[r2SCAN meta-GGA] MnCu8Zn6 (R-3): resistivity times mean free path along worst axis = 13.3 ×10⁻¹⁶ Ω m², spin polarisation of current = 15 %
[r2SCAN meta-GGA] CaPd₂AsP (No. 107): resistivity times mean free path along worst axis = 16.8 ×10⁻¹⁶ Ω m²
[r2SCAN meta-GGA] Hf₂SnC (hafnium tin carbide) (No. 160): resistivity times mean free path along worst axis = 35.7 ×10⁻¹⁶ Ω m²
[r²SCAN+rVV10] intermetallic Ca₄Ni₃Bi₈ (No. 115): resistivity times mean free path along worst axis = 96.9 ×10⁻¹⁶ Ω m²
[r2SCAN meta-GGA] intermetallic VRu₃Ir (No. 11): resistivity times mean free path along worst axis = 14.8 ×10⁻¹⁶ Ω m², spin polarisation of current = 12 %
[r2SCAN meta-GGA] intermetallic CeCu₄Al (No. 65): resistivity times mean free path along worst axis = 16.4 ×10⁻¹⁶ Ω m²
[r2SCAN meta-GGA] intermetallic Mg₃Au₁₃ (No. 99): resistivity times mean free path along worst axis = 17.7 ×10⁻¹⁶ Ω m²
[r2SCAN meta-GGA] copper titanium sulfide (CuTi₂S₄) (No. 166): resistivity times mean free path along worst axis = 59.9 ×10⁻¹⁶ Ω m², spin polarisation of current = 73 %
[r2SCAN meta-GGA] intermetallic Mg₁₄InBi (No. 187): resistivity times mean free path along worst axis = 18.9 ×10⁻¹⁶ Ω m²
[r2SCAN meta-GGA] intermetallic Ca₂CuAg (No. 11): resistivity times mean free path along worst axis = 18.6 ×10⁻¹⁶ Ω m²
[r2SCAN meta-GGA] intermetallic Sr₄AuIn (No. 15): resistivity times mean free path along worst axis = 37.1 ×10⁻¹⁶ Ω m²
[r2SCAN meta-GGA] V3Zn3Al (P63/m): resistivity times mean free path along worst axis = 39.7 ×10⁻¹⁶ Ω m²
[r2SCAN meta-GGA] calcium platinum silicide (Ca₃Pt₄Si₄) (No. 71): resistivity times mean free path along worst axis = 37.2 ×10⁻¹⁶ Ω m²
[r2SCAN meta-GGA] gallium hafnium nitride (Ga₂Hf₅N₃) (No. 166): resistivity times mean free path along worst axis = 26.4 ×10⁻¹⁶ Ω m²
[r2SCAN meta-GGA] Ba3In2Si4 (C2/m): resistivity times mean free path along worst axis = 142 ×10⁻¹⁶ Ω m²
[r2SCAN meta-GGA] calcium zinc germanide (Ca₃ZnGe₃) (No. 12): resistivity times mean free path along worst axis = 114 ×10⁻¹⁶ Ω m²